{"formula": "Ge(110) whose top-layer Ge atoms each carry one F", "case": "etch step (*Ge)(*GeF)GeF2 + Cl2(g) → (*Ge)GeClF2 + *GeClF (Cl2 breaking the Ge-Ge chain bond; once the site has reacted with 1 F2), surface unit cell of 1.36 nm²", "xc": "r²SCAN+rVV10", "length of the new Ge-Cl bond in the product (shorter of two) [Å]": 2.11, "length of the new Ge-Cl bond in the product (longer of two) [Å]": 2.12}
{"formula": "AlN", "sg": "F-43m", "case": "in shear on (111) along [11-2], other stresses relaxed", "xc": "r2SCAN meta-GGA", "strain normal to the plane (at 42% shear strain) [%]": -3.0}